DFT results

- Ga₃VO₇ [R3m, rhombohedral], biaxially strained by +1% in the (112̄0) plane: r²SCAN static dielectric constant ε_0 10
- Ga₄S₄TeSe [Imm2, orthorhombic]: GGA-PBEsol static dielectric constant ε_0 9
- K₃RbBr₄ [Cmmm, orthorhombic]: r²SCAN+D4 static dielectric constant ε_0 5
- YScAl₂N₄ [C2/m, monoclinic]: GGA-PBEsol static dielectric constant ε_0 36